1. grain-boundary Ru in fcc Cu (Σ7 twist, (111) plane), one solute atom per 1.16 nm²: DFT-r2SCAN (remark: this method missed its lab check) ΔE<sub>seg</sub> for the most stable segregation site, bulk Cu substitutional reference (negative = attractive) 0.02 eV
2. F at the coincidence interface of Cu(111) with N-terminated WC-type TaN(0001), one solute atom per 0.66 nm², matched at 4:3 surface cells, rotated by 30°, TaN strained by -0.6% and -0.6%: DFT-r2SCAN (remark: not checked against measurements; an idealized interface, with no sites tried inside the TaN) ΔE<sub>seg</sub> for the most stable segregation site, bulk Cu substitutional reference (negative = attractive) -0.66 eV